DFT results

HexSH adsorbed on amorphous SiO2 with 4.1 Si-CH3 per nm², coverage 0.69 per nm², intact / r²SCAN+rVV10 (remark: not checked against measurements; one small patch, and a learned potential made the glass) / adsorption energy (negative if bound) -0.63 eV
NH3 adsorbed on Si(110), with one H on each top Si atom, coverage 0.80 per nm², intact / r²SCAN+rVV10 (remark: not checked against measurements) / adsorption energy (negative if bound) -0.16 eV